Task: estimate the AFQMC on the volume (against r²SCAN) result for FeSi-type osmium monosilicide.
Answer: AFQMC volume correction 0.4 %